Computed values

compound, space group, case, functional, remark, result, experiment
TaLi₇O₆, R3, -, DFT (PBEsol), -, volume 9.2 Å3/atom, -
NbTl₆AsSe₈, P4̄3m, -3% biaxial strain in the (001) plane, DFT (PBE), -, volume 31.0 Å3/atom, -
ZrHfBr₄Cl₄, P2, +1.5% uniaxial strain along [100], PBE+D3(BJ), -, theoretical minimum vertical band gap 2.911 eV, -
millerite (NiS), -, "+2% biaxial strain in the (0001) plane, other dimensions held", DFT (PBEsol), -, electronic density of states near the Fermi level (within about 0.2 eV) 0.502 states/eV per atom; strain energy 9.832 meV atom⁻¹; ⟨σ_∥⟩ (tension positive) 5.892 GPa, -
Na₃SbAs₂Cl₂, Fmm2, at 3 GPa, WC, -, electronic density of states near the Fermi level (within about 0.2 eV) 0.359 states/eV per atom, -
AlGa₂In₂Sb₅, Imm2, +1.5% biaxial strain in the (001) plane, DFT (PBE), doubtful, strain energy 2.749 meV atom⁻¹, -
NiCoSi, F-43m, -, SevenNet-0 (machine-learned potential), -, formation energy per atom -0.11 eV atom⁻¹, -
MnSr₂O₄, I4/mmm, -, r2SCAN meta-GGA, -, highest spin moment of any atom 2.732 μ_B, "ordered moment = 2.42 μB (K2NiF4 type, for Mn, along c, neutron diffraction)"
NbTaP₂, Imm2, -0.5% uniaxial strain along [010], DFT (PBE), -, strain energy 0.357 meV atom⁻¹; axial stress under uniaxial loading (tensile positive) -1.277 GPa, -
BaAs₂, P6/mmm, on the lattice of BaSi2, DFT (PBE), doubtful, average band velocity magnitude at E_F 6.663 10⁵ m/s, -
NaCl-type RbH, -, "+1.5% biaxial strain in the (001) plane, other dimensions held", vdW-DF-cx, -, hole effective mass (harmonic mean over directions) 0.943 m₀; strain energy 1.133 meV atom⁻¹; ⟨σ_∥⟩ (tension positive) 0.414 GPa, -
PbSi₅C₂Ge₄, Pm, -, optB88-vdW, doubtful: it relaxed to a cell whose proportions differ from the given one's by over 8%, volume 19.8 Å3/atom, -